Calculated properties

Crystal	System	Theory	Remark	log10(R_Cu(111)/R_SiO2) for uptake at 150 °C	log10(R_Cu(111)/R_SiO2) for uptake at 250 °C
bare Cu(111) versus amorphous SiO2 with 4.1 OH per nm²	initial uptake of bis(cyclopentadienyl)cobalt after the inhibitor bis(dimethylamino)dimethylsilane (100 Pa; a full layer wherever it stays), precursor at 10 Pa	transition-state theory on rev-vdW-DF2//r2SCAN+rVV10 (no better than guessing on published processes)	this method missed its lab check on sticking probabilities; first steps on ideal surfaces, not a film's selectivity; one patch of a glass that a learned potential made; the slab has a lower form; this approach missed its lab check on selectivity; uptake on Cu(111) may be too high; uptake on SiO2 may be too high	24.6	19.8